Simulation summary

TiN(111) terminated by a full O layer occupying the next N lattice sites, with one O in three bearing H, reaction O-H* + InMe3 → O-InMe2* + CH4 (first ligand exchange), 0.93 nm² cell
functional: r2SCAN+rVV10
interatomic distance of the newly created In-O bond in the reaction product: 2.31 Å

the product complex of the gas-phase ligand exchange TiHCl3 + AlH3 → TiH2Cl2 + AlH2Cl, singlet
functional: ωB97M-V//ωB97X-D3(BJ)
remark: not checked against measurements
enthalpy relative to the separated reactants at 298 K: -111.8 kJ mol⁻¹

P diffusion along the Σ3 (111)[1-10] symmetric tilt grain boundary in bcc Mo
functional: GGA-PBEsol
remark: the same calculation in r2SCAN missed its lab check
Q = E_f + Em along [1-10] (E_f = 0 if no defect must form): 2.25 eV
Q = E_f + Em along [11-2] (E_f = 0 if no defect must form): 2.25 eV
change in diffusion activation energy from bulk to boundary (direction of lowest activation energy): -1.65 eV
activation energy of the triple product sδD_gb minus that of bulk diffusion (easiest direction): -3.24 eV

amorphous ternary oxide containing indium and zinc in a mole ratio of 1 to 3, Zn atom (bonded to 4 O; 2.64 Å from the defect) at an O vacancy (charge 0; the missing O was bonded to 2 In and 1 Zn; nearest metals In at 2.0 Å, In at 2.1 Å, Zn at 2.6 Å, Zn at 2.8 Å and Zn at 3.4 Å)
functional: HSE06 on r2SCAN geometries
remark: such values missed their lab check; a learned potential made the glass; it may ionize in a larger cell
⁶⁷Zn quadrupole coupling constant (C_Q): 32.4 MHz

interstitial oxygen in amorphous InGaZnO4 quenched at 3 K/ps, at a site where it rests at charge 0 as a peroxide ion, with O bonded to Zn at 2.08 Å, Ga at 2.20 Å, Zn at 2.21 Å, and O bonded to Ga at 1.93 Å, In at 2.20 Å
functional: HSE06 (relaxed in HSE06)
remark: a learned potential made the glass; not checked against measurements, and a related check on crystals missed; the RPA puts such levels lower in energy; one site in one model; includes a lasting rearrangement of the glass
Ec − ε(0/2-): 1.09 eV

gas-phase dissociative ionization e⁻ + VEt4 → VEt3 + C2H5⁺ + 2 e⁻
functional: ωB97M-V//ωB97X-D3(BJ)
remark: not checked against measurements
thermodynamic threshold (T = 0 K): 9.90 eV

bare Cu2O(111), surface Cu atom (bonded to O; 1.1 Å below the adsorbate-free surface's top heavy atom; one of 4 alike) beside reacted 1,3-dimethylimidazol-2-ylidene (turned into C5H8N2O (with O from the slab, with no bond to the surface)), coverage 0.81 per nm²
functional: r2SCAN+rVV10
remark: another termination may be more stable; the surface is metastable, as it has a lower form; includes a rearrangement of the slab; other products may be lower
d(Cu–O): 1.86 Å

Ge(001) 2×1 surface without co-adsorbates, reaction GeH3* → GeH2* + H* (decomposition of an adsorbed fragment; the group's H moves to a surface Ge atom that is three or more bonds from its site) at the two atoms of one dimer (Ge-GeH3 and Sn-H), 2.56 nm² cell
functional: RPBE//r2SCAN+rVV10
remark: not checked against measurements
reaction energy, E(products) − E(reactants): 0.71 eV
ΔE to the best-site product found: -0.15 eV

ordered Hf0.5Zr0.5O2 (Pc, monoclinic), defect pair of Al substituting for Hf and La substituting for Hf (Al_{Hf}–La_{Hf}), polar orthorhombic phase, Hf and Zr in alternate (001) planes, charge -1, spin 1/2, about C1 symmetry, nucleus: Hf with 7 O at 2.08 to 2.20 Å, 3.55 Å from the atom with the most spin
functional: HSE06 hybrid DFT
remark: this charge is never the stable one; the isotropic part lacks core polarization
¹⁷⁷Hf principal hyperfine coupling constant (smallest in magnitude): -10.1 MHz
hafnium-177 hyperfine interaction tensor eigenvalue with the middle absolute value: -10.9 MHz
largest-magnitude principal value of the ¹⁷⁷Hf hyperfine tensor: -11.3 MHz

BN (F-43m, cubic), defect pair of Mg substituting for B and Si substituting for B (Mg_{B}–Si_{B}), in its lowest form at each charge
functional: HSE06 hybrid DFT
remark: a charge isn't stable at this strain; not checked against measurements
strain-induced change in formation energy of the defect in charge state +1 with the Fermi level at the valence band maximum, most favourable orientation, (001) biaxial strain of +2%: -1150 meV

otherwise H-terminated 3C-SiC(001)-(2×1) surface, reaction PH2* → PH* + H* (decomposition of an adsorbed fragment; the group's H moves to a surface Si atom that is bonded to its site) at the two atoms of one dimer (Si-PH2 and bare Si), 1.52 nm² cell
functional: rev-vdW-DF2//r2SCAN+rVV10
remark: not checked against measurements; the reference surface relaxed to a lower form
reaction energy, E(products) − E(reactants): -0.28 eV

clean Si(001)-(2×1) under +1.5% biaxial strain, neutral In atom on Si's site, 2.44 nm² cell
functional: HSE06-D3(BJ)//r2SCAN+rVV10
remark: r2SCAN+rVV10 missed its lab check; a bare dimer is flat rather than buckled in some state; its electronic state is in doubt; may include the trapping of the dopant's carrier; on this stretched face a flat dimer may be lower
layer-9-to-top-layer segregation energy, negative values favour segregation: -1.75 eV
third-layer segregation energy between the dimer rows, referenced to the ninth layer, negative if favourable: -0.75 eV
fourth-layer segregation energy between the dimer rows, referenced to the ninth layer, negative if favourable: -0.55 eV
sixth-layer segregation energy, referenced to the ninth layer, negative if favourable: -0.10 eV

amorphous ternary oxide containing gallium and zinc in a mole ratio of 1 to 1, O atom (bonded to 3 Ga; 3.50 Å from the defect) at interstitial H (charge -1; as a hydroxyl; nearest metals Ga at 2.5 Å, Ga at 2.6 Å, Zn at 2.6 Å, Zn at 2.9 Å and Zn at 3.4 Å)
functional: r2SCAN meta-GGA
remark: not checked against measurements; a learned potential made the glass; metals trap two of the electrons; includes a lasting rearrangement of the glass; without the cell's charged background, about 0.2 eV higher per unit of positive charge; with the core hole its sign may differ
O 1s binding energy shift in the initial-state approximation, relative to the O mean in the pristine film: -0.10 eV
ΔEB(O 1s, initial state) with respect to the same site in the defect-free cell: -0.24 eV

Al self-diffusion along the coincidence interface of Al(111) with N-terminated TiN(111), matched at 13:12 surface cells, rotated by 16.1°, TiN strained by -1.7% and -1.7%
functional: RPBE
remark: the same calculation in r2SCAN missed its lab check; an idealized interface; the clean interface may be only metastable
aluminum vacancy migration barrier in the [-101] direction: 0.54 eV
aluminum vacancy migration barrier in the [1-21] direction: 0.54 eV
Al self-interstitial migration energy along [-101]: 0.08 eV
Al self-interstitial migration energy along [1-21]: 0.08 eV

the aqueous equilibrium [Sr(C6H6O7)(H2O)6] ⇌ [Sr(C6H5O7)(H2O)5]⁻ + H2O + H⁺, ligand, in any protonation state: citrate
functional: ωB97M-V/SMD//B3LYP-D4 with no outer waters and a literature proton hydration energy
remark: this method missed its lab check; the method's mean absolute error on like measurements is 4.1 log units
pKa value at 25 °C: 3.6
standard Gibbs free energy of reaction at 25 °C: 20.6 kJ mol⁻¹

C (Fd-3m), O on C's site next to S on C's site, charge +1, spin 1/2, about Cs symmetry, nucleus: S with 3 C at 1.68 to 1.72 Å, part of the defect, 2.71 Å from the atom with the most spin
functional: HSE06 hybrid DFT
³³S nuclear quadrupole coupling constant: 43.2 MHz
η_EFG: 0.07
spin density integrated over the atom's Voronoi cell: 0.020 electrons
s contribution to the site's PAW-sphere spin magnetisation: 0.005 electrons
p-orbital spin population in the atom's PAW sphere: 0.007 electrons
d-orbital spin population in the atom's PAW sphere: 0.004 electrons

product complex of the gas-phase silylation Cu(iPr-amd) + SiHCl3 → Cu(SiCl3) + HiPr-amd, singlet; HiPr-amd: N,N'-diisopropylacetamidine, iPr-amd: N,N'-diisopropylacetamidinate
functional: PBE0-D3(BJ)//ωB97X-D3(BJ)
remark: not checked against measurements
enthalpy relative to the separated reactants at 298 K: -217.8 kJ mol⁻¹

bare (001) surface of C54-TiSi2, surface Ti atom (bonded to 8 Si, and to Cl and W of the adsorbate; level with the adsorbate-free surface's top heavy atom; one of 2 alike) beside reacted WCl5 (split into Cl4W (on Si and Ti) and Cl (on Ti)), coverage 0.64 per nm²
functional: r2SCAN ΔSCF on r2SCAN+rVV10 geometries
remark: its lab check passed, but had no case like this; the thin slab distorts; the surface is metastable, as it has a lower form; other products may be lower
EB(Ti 2p3/2) − EB(substrate Ti 2p3/2): 0.68 eV
initial-state contribution to the Ti 2p3/2 core-level shift relative to the substrate peak: 0.98 eV
relaxation contribution to the Ti 2p3/2 chemical shift with respect to the substrate peak: -0.30 eV

monoclinic HfO2 (P21/c), C on O's site next to Sn on Hf's site, on the O site with 3 Hf neighbours at a mean 2.08 Å, net spin 1 μB at charge +3 and 0 μB at charge +2
functional: DD-r2SCAN
remark: it has rearranged away from the named sites; one charge is never the lowest (negative U); the host also self-traps holes; such values missed their lab check
vertical optical emission energy, defect to valence band, charge +2 before capture: 1.35 eV
vertical optical transition energy for hole ionization at q = +3: 4.09 eV

CH3* on RuAl(100) (Al-terminated) with 22.3 Ru per nm² pre-adsorbed, 1.07 nm² cell
functional: r2SCAN+rVV10//rev-vdW-DF2
remark: the same calculation in rev-vdW-DF2 missed its lab check on clean surfaces; the surface itself rearranges; the layer rearranges into a lower form than its reference; the layer is metastable
adsorption energy ΔE_ads (exothermic negative): -2.59 eV
adsorption energy penalty vs. the clean surface (positive = weaker binding): -0.47 eV

reaction Si2Cl6* → 2 SiCl3* on Ni-terminated δ-Ni2Si(100) (axes b < a < c) precovered with 1.9 PF3 per nm², 1.05 nm² cell
functional: harmonic transition-state theory on r2SCAN+rVV10//rev-vdW-DF2
remark: the same calculation in rev-vdW-DF2 missed its lab check on clean surfaces' barriers; close to its periodic image, so may depend on the cell's size; only an estimate, as no saddle converged
200 °C forward rate constant, log10(k/s⁻¹): 5.8
300 °C forward rate constant, log10(k/s⁻¹): 6.9
400 °C forward rate constant, log10(k/s⁻¹): 7.8
300 °C reverse rate constant per site at unit coverages, log10(k/s⁻¹): -13.1

Ge(110), with one F on each top Ge atom, etch step (*Ge)GeF3 + Br(g) → *Ge• + GeBrF3(g) (Br• breaking the last Ge-Ge back bond; once the site has reacted with 2 F2), 1.36 nm² cell
functional: rev-vdW-DF2//r2SCAN+rVV10
remark: not checked against measurements; other bonds change too; without the halogen atom's spin-orbit coupling
reaction energy from the separated reactants to the separated products: -1.79 eV
energy change from the separated reactants to the products as adsorbed, desorption not included: -2.19 eV

monoclinic ZrO2, defect pair of Cl substituting for O and La substituting for Zr (Cl_{O}–La_{Zr}), charge +1, spin 1/2, on the O site with 3 Zr at a mean 2.09 Å, about C1 symmetry, nucleus: Zr with 6 O at 2.03 to 2.32 Å and 1 Cl at 2.49 Å, 2.32 Å from the atom with the most spin
functional: r2SCAN on HSE06 geometries
remark: this charge is never the stable one; the isotropic part is numerically unsure by about 3 MHz; the isotropic part lacks core polarization; in a test radical the isotropic part was over 25% off the all-electron value
isotropic ⁹¹Zr HFCC: 6.42 MHz

Ti at the Σ7 (111) twist grain boundary in fcc Cu, substituting for Cu, 0.86 solute atoms per nm²
functional: LAK + Landauer transport
remark: the same calculation in r2SCAN missed its lab check on pure metals' clean boundaries; the solute changed the boundary's structure; may not be converged
impurity-induced excess boundary resistance (resistance × area): 0.079 fΩ m²
areal resistance: 0.184 fΩ m²
electron reflection coefficient R (mean): 17.0 %
G/A (Landauer): 0.9261 ×10¹⁵ S/m²

surface reaction CHC(O)CCHCO_ads → CHC(O)CCHC_ads + O_ads on single-crystal Ir(100)
functional: rev-vdW-DF2
remark: not checked against measurements
energy change of the surface reaction, each species adsorbed on its own: 0.08 eV

bare (111)-oriented platinum surface, O atom (in CO; bonded to C) of the adsorbed product of the step Ni(CO)4 → Ni(CO)3* + CO*, coverage 0.94 per nm²
functional: RPBE ΔSCF on r2SCAN+rVV10 geometries
remark: its lab check passed, but had no case like this; the program warned about the relaxation's electronic state; the product may have lower forms
binding energy of the O 1s photoemission line (zero at the Fermi level, calibrated using one measured line): 530.39 eV

hcp Ru (21-31) twin grain boundary with Mn solute atoms, substituting for Ru, 1.07 solute atoms per nm²
functional: GGA-PBEsol
moment on the Mn solute atom: 2.11 Bohr magnetons

alpha-BeO, defect pair of an O vacancy and H in an interstitial position (V_{O}–H_{i}), charge -3, C1 symmetry, local vibrational mode: the 3rd highest of 3, a bend or wag of H across its bonds to Be and Be
functional: HSE06 at r2SCAN's lattice
harmonic vibrational frequency (104-site supercell, single k-point): 1148 cm⁻¹

O vacancy in the vicinity of the a-SiO2/a-La2O3 interface, 4.4 Å into the amorphous SiO2 from interface 1, at a site bonded to 2 Si
functional: HISS
remark: one site in one model; includes a wider rearrangement of the stack; not converged with the cell's size; an unsure charge correction; the same calculation in HSE06 missed its lab check
E(+2/+1) − EV, with EV of amorphous La2O3: 2.57 eV
E(+1/0) − EV, with EV of amorphous La2O3: 3.15 eV

an intermediate of the gas-phase protolysis IrF6 + PH3 → Ir(PH2)F5 + HF, quartet, whose only reacting bonds are the old Ir-F and the new H-F
functional: ωB97X-D3(BJ)
scissile Ir–F bond distance: 2.09 Å
Mayer bond order of the Ir–F bond broken in the reaction: 0.36
scissile H–P bond distance: 1.94 Å
Mayer bond order of the H–P bond broken in the reaction: 0.30
Ir-P bond distance (bond that forms during the reaction): 4.03 Å
MBO(Ir–P) for the bond formed during the reaction: 0.00

an extra Ni atom in amorphous SiOCN with 11% H, mean over cells' lowest sites
functional: PBEsol on r2SCAN geometries
remark: not checked against measurements; the glass is a bond-switching model; inside a band
ε(2+/+) − Ev: -0.07 eV

the aqueous reaction H2O2 + Si(OH)3(OAs(OH)2) → Si(OH)3(OOH) + As(OH)3, undissociated molecules at 1 mol/L in pure water, no explicit solvent
functional: DLPNO-CCSD(T)/CBS//B3LYP-D4 plus ωB97M-V/SMD solvation
remark: checked against only a few measurements
reaction free energy at 25 °C: 15.4 kJ mol⁻¹